{"compound": "C11b Cr2Al", "space_group": "I4/mmm", "system": "silicon on the aluminum site, substitution level 1/9", "method": "DFT (PBEsol)", "remark": "doubtful: it includes the strain energy of another functional's geometry", "substitution energy [eV]": -0.57}
{"compound": "Sn2CGe", "space_group": "P-4m2", "system": "P substituting for Ge, 1 in 8", "method": "r2SCAN meta-GGA", "remark": "doubtful", "substitution energy [eV]": -0.51}
{"compound": "ordered SbTe0.5Se0.5", "space_group": "P3m1", "system": "chlorine on the selenium site (site 1 of 3), substitution level 1/12", "method": "r2SCAN+D4", "remark": "doubtful", "substitution energy [eV]": 0.08}
{"compound": "MgPbSSe", "space_group": "R3m", "system": "chlorine on the sulfur site, substitution level 1/7", "method": "PET-OMat-S (machine-learned potential)", "substitution energy [eV]": -0.42}
{"compound": "B3 AlP", "system": "gallium on the aluminum site, substitution level 1/16", "method": "DFT (PBEsol)", "remark": "doubtful: it includes the strain energy of another functional's geometry", "substitution energy [eV]": 0.40}
{"compound": "Ba2SrTi3O9", "space_group": "Cm", "system": "iron on the titanium site (site 3 of 3), substitution level 1/6", "method": "DFT (PBE)", "remark": "doubtful", "substitution energy [eV]": 6.26}
{"compound": "tellurantimony (Sb2Te3)", "system": "bismuth on the tellurium site (3-fold site), substitution level 1/21", "method": "DFT-LDA", "remark": "doubtful: it includes the strain energy of another functional's geometry", "substitution energy [eV]": 0.34}
{"compound": "ordered Sn0.125Si0.375Ge0.5", "space_group": "R3m", "system": "gallium on the silicon site (site 1 of 3), substitution level 1/12", "method": "SevenNet-0 (machine-learned potential)", "substitution energy [eV]": -0.09}